Calculated properties

* α-cristobalite SiO2(101) with 4.9 single silanols per nm², reaction Ga-O-H* + LaCp3 → Ga-O-La(C5H5)2* + CpH (next cycle's ligand exchange; following O-H* + GaMe3 → O-GaMe2* + CH4 and then O-GaMe2* + H2O → O-GaMe(OH)* + CH4 and then O-GaMe(OH)* + H2O → O-Ga(OH)2* + CH4; the grafted Ga is bonded to one O and one OH of the surface), 1.63 nm² cell: r2SCAN+rVV10 (remark: not checked against measurements; the reference surface relaxed to a lower form; the starting fragment isn't quite the equation's) initial-state adsorption energy ΔE_ads (negative if energetically favourable) -1.52 eV, ΔE_rxn (separated reactants → separated products) -0.77 eV, reaction energy ΔE_r before product desorption, referenced to the separated reactants -1.68 eV, E_des of the gas-phase product 0.90 eV
* H/Ge(110) at a coverage of one H on every top-layer Ge atom, etch step F2(g) → 2 F (together on the site's own Ge), with the surface's Ge-Ge (the named bond) and Ge-F parted, and Ge-F formed (the first reaction of F2 near the Ge-Ge back bond of (*Ge)(*GeH)2GeF), cell area 1.36 nm²: r2SCAN+rVV10 (remark: not checked against measurements) binding energy of the reactant to the surface (negative if bound) -0.16 eV, reaction energy from separated reactants to product -6.17 eV
* β-Si3N4(0001) with 6.0 × 10¹⁴ F/cm² and 6.0 × 10¹⁴ NH/cm², etch step (*N)2(*NH)SiF + HF(g) → (*N)(*NH)SiF2 + *NH (HF breaking the Si-N back bond (to *N)), cell area 1.50 nm²: HSE06-D3(BJ)//r2SCAN+rVV10 (remark: not checked against measurements) binding energy of the reactant to the surface (negative if bound) -0.16 eV
* dimerized Si(100)-(2×1) with one terminal Si-I bond per dimer atom, etch step (*Si)2(*SiI)SiI + NH3(g) → (*Si)2(*SiI)Si(NH2) + HI(g) (NH3 replacing I), cell area 1.18 nm²: RPBE//r2SCAN+rVV10 (remark: not checked against measurements; includes the strain of a crowded layer) binding energy of the reactant to the surface (negative if bound) -0.02 eV, ΔE (separated reactants → separated products) -0.02 eV, reaction energy before product desorption (relative to isolated reactants) 0.12 eV, desorption energy E_des of the volatile product -0.13 eV